Computed values

Calculations on zb-GaN:Dy with Dy on 4.17% of cation sites (unstressed, disorder represented by a single Ga46Dy2N48 quasirandom cell) with DFT-r2SCAN (remark: not checked against measurements) yield an energy relative to the wurtzite phase of 20.0 meV per formula unit.
With DFT-r2SCAN, we obtain for rocksalt-structured ZnO with substitutional Al (12.5% of cation sites) and charge-compensating cation vacancies (6.25% of cation sites) (unstressed, disorder represented by a single Zn39Al6O48 quasirandom cell) (remark: the same calculation in r2SCAN+rVV10 missed its lab check) an energy relative to the wurtzite phase of 127.5 meV per formula unit.
Calculations on layered hexagonal (held flat) AlN with Mg on 12.5% of the cation sites and W on 4.17% of the cation sites (stress-free, one quasi-random Al40Mg6W2N48 cell) with DFT-r2SCAN (remark: not checked against measurements) yield an energy relative to the wurtzite phase of 139.2 meV per formula unit.
With r2SCAN+rVV10, we obtain for Ca+Ti co-substituted Al0.67Sc0.33N in the zinc blende structure (cation site fractions: Ca 4.17%, Ti 4.17%) (unstressed, disorder represented by a single Al28Sc16Ti2Ca2N48 quasirandom cell) (remark: not checked against measurements) an energy relative to the wurtzite phase of 120.7 meV per formula unit.
With DFT (LDA), we obtain for Zn0.67Mg0.33O, layered hexagonal, buckling suppressed by constraint, Ca dopant on 4.17% of cation sites (unstressed, disorder represented by a single Zn30Mg16Ca2O48 quasirandom cell) (remark: not checked against measurements) an energy relative to the wurtzite phase of 42.1 meV per formula unit.
Calculations on rock salt-type GaN:Ca,Nb (25% Ca, 12.5% Nb, relative to all cations) (unstressed, disorder represented by a single Ga30Ca12Nb6N48 quasirandom cell) with DFT-PBEsol (remark: the same calculation in r2SCAN+rVV10 missed its lab check) yield an energy relative to the wurtzite phase of 256.3 meV per formula unit.
With DFT-r2SCAN, we obtain for (Sr, Si) co-doped layered hexagonal AlN with 4.17% Sr and 4.17% Si on the cation sites, layers held flat (unstressed, disorder represented by a single Al44Sr2Si2N48 quasirandom cell) (remark: not checked against measurements) an energy relative to the wurtzite phase of 294.9 meV per formula unit.
Calculations on layered hexagonal AlN (layers constrained to be planar) co-doped with 8.33% Ti on the cation sublattice and 8.33% C on the anion sublattice (unstressed, disorder represented by a single Al44Ti4C4N44 quasirandom cell) with DFT-PBEsol (remark: not checked against measurements) yield an energy relative to the wurtzite phase of 131.5 meV per formula unit.